crystal  system  theory  TS distance between the Sb and Se atoms that become bonded [Å]  TS distance between the Si and O atoms that become bonded [Å]  TS bond length of the Se–Si bond that is cleaved [Å]  TS bond length of the Sb–O bond that is cleaved [Å]  lower bound on ν‡ (imaginary mode, absolute value) [cm^-1]
hydroxylated α-cristobalite SiO2(101) with 4.9 single silanols per nm²  reaction O-Sb(OEt)2* + Se(SiMe3)2 → O-Sb(OEt)(Se(SiMe3))* + SiMe3(OEt) (ligand swap with a co-reactant; following O-H* + Sb(OEt)3 → O-Sb(OEt)2* + EtOH; the grafted Sb is bonded to one O of the surface), 1.63 nm² cell  r²SCAN+rVV10  2.82  1.94  2.69  2.12  83